DFT results

Formula & Space group & System & Functional & Work function Φ [eV] \\
\hline
(312̄) Hf₅C₄O surface & C2/m & - & r²SCAN & 3.00 \\
ThWB4 & Cmmm & (110) surface & r2SCAN+rVV10 & 3.99 \\
hexagonal MnNiGa & P63/mmc & (0001) surface & r²SCAN & 3.69 \\
Hf2TiSi2 & P4/mbm & (310) surface & GGA-PBEsol & 4.06 \\